First-principles data

Crystal	Method	Remark	Ec − EF at the interface [eV]	EF − Ev at the interface [eV]
interface between VAu2 and 4H-SiC(0001)	r2SCAN with HSE06 band edges	this method failed its lab check	1.68	1.45